Simulation summary

| formula | case | method | remark | standard Gibbs free energy change at 25 °C [kJ/mol] |
|---|---|---|---|---|
| aqueous conversion of [In(HO2)(H2O)5]²⁺ (octahedral, singlet, ligand bound by 1 O, protonated at O) to [In(HO2)(H2O)6]²⁺ (capped octahedral, singlet, ligand bound by 1 O, protonated at O) | balanced by liquid water; ligand, in any protonation state: peroxide | LC-ωPBE-D3(BJ)/SMD//B3LYP-D4 with no outer waters | not checked against measurements | 21.7 |
| aqueous conversion of [Ba(H2O)9]²⁺ (capped square antiprismatic, singlet) to [Ba(H2O)7]²⁺ (capped trigonal prismatic, singlet) | mass-balanced with liquid-phase water | PBE0-D3(BJ)/SMD//B3LYP-D4 with no outer waters | not checked against measurements | -3.0 |
| aqueous conversion of [Mn(C3H4N2)(OH)(H2O)4]⁺ (octahedral, sextet, ligand bound by 1 ring N, protonated at ring N) to [Mn(C3H3N2)(H2O)5]⁺ (octahedral, sextet, ligand bound by 1 ring N) | balanced by liquid water; ligand, in any protonation state: pyrazole | ωB97M-V/SMD//B3LYP-D4 with no outer waters | not checked against measurements | 4.4 |
| the aqueous conversion of [Co(C4H4O6)(H2O)3] (octahedral, quartet, ligand bound by 1 alcohol OH and 2 carboxyl O, protonated at alcohol O and coordinated alcohol O) to [Co(C4H4O6)(H2O)5] (octahedral, quartet, ligand bound by 1 carboxyl O, protonated at alcohol O ×2) | balanced by liquid water; ligand, in any protonation state: L-tartrate | r2SCAN-D4/SMD//B3LYP-D4 with no outer waters | not checked against measurements | 2.1 |
| aqueous conversion of [CeF4(OH)(H2O)]²⁻ (octahedral, doublet) to [CeF4(OH)(H2O)2]²⁻ (capped octahedral, doublet) | mass-balanced with liquid-phase water | ωB97M-V/SMD//B3LYP-D4 with 12 explicit outer waters and a learned potential's vibrations | not checked against measurements; unsure by about 10 kJ/mol | 13.0 |
| aqueous conversion of [Y(C2H3O2)(H2O)6]²⁺ (dodecahedral, singlet, ligand bound by 2 carboxyl O) to [Y(C2H3O2)(H2O)8]²⁺ (capped square antiprismatic, singlet, ligand bound by 1 carboxyl O) | balanced by liquid water; ligand, in any protonation state: acetate | ωB97M-V/SMD//B3LYP-D4 with 12 explicit outer waters and a learned potential's vibrations | not checked against measurements; unsure by about 10 kJ/mol | 23.0 |
| aqueous conversion of [MoO2(C2H2O3)(OH)(H2O)]⁻ (distorted octahedral, singlet, ligand bound by 1 alcohol O and 1 carboxyl O) to [MoO2(C2H2O3)(OH)]⁻ (square pyramidal, singlet, ligand bound by 1 alcohol O and 1 carboxyl O) | balanced by liquid water; ligand, in any protonation state: glycolate | r2SCAN-D4/SMD//B3LYP-D4 with no outer waters | not checked against measurements | -5.9 |
| aqueous conversion of [Cu(NCS)(H2O)5]⁺ (octahedral, doublet, ligand bound by 1 N) to [Cu(NCS)(H2O)4]⁺ (square pyramidal, doublet, ligand bound by 1 N) | balanced by liquid water; ligand, in any protonation state: thiocyanate | ωB97M-V/SMD//B3LYP-D4 with no outer waters | not checked against measurements | 4.3 |
| the aqueous conversion of [Bi(C6H5N3)(H2O)8]³⁺ (tricapped trigonal prismatic, singlet, ligand bound by 1 ring N, protonated at ring N) to [Bi(C6H5N3)(H2O)6]³⁺ (capped trigonal prismatic, singlet, ligand bound by 1 ring N, protonated at ring N) | balanced by liquid water; ligand, in any protonation state: benzotriazole | ωB97M-V/SMD//B3LYP-D4 with no outer waters | not checked against measurements | 5.9 |
| aqueous conversion of [Fe(C3H11N2)(OH)(H2O)4]³⁺ (octahedral, sextet, ligand bound by 1 amine N, protonated at amine N) to [Fe(C3H11N2)(OH)(H2O)3]³⁺ (trigonal bipyramidal, sextet, ligand bound by 1 amine N, protonated at amine N) | balanced by liquid water; ligand, in any protonation state: 1,3-diaminopropane | LC-ωPBE-D3(BJ)/SMD//B3LYP-D4 with no outer waters | not checked against measurements | 19.9 |
| the aqueous conversion of [TiOCl3(OH)]²⁻ (distorted square pyramidal, singlet) to [TiOCl3(OH)(H2O)]²⁻ (octahedral, singlet) | balanced by liquid water | r2SCAN-D4/SMD//B3LYP-D4 with no outer waters | not checked against measurements | 5.8 |
| aqueous conversion of [TaO(C2H4NO2)(OH)2(H2O)] (distorted octahedral, singlet, ligand bound by 1 amine N and 1 carboxyl O) to [Ta(C2H5NO2)(OH)5] (octahedral, singlet, ligand bound by 1 carboxyl O, protonated at amine N) | balanced by liquid water; ligand, in any protonation state: glycinate | r2SCAN-D4/SMD//B3LYP-D4 with no outer waters | not checked against measurements | 2.1 |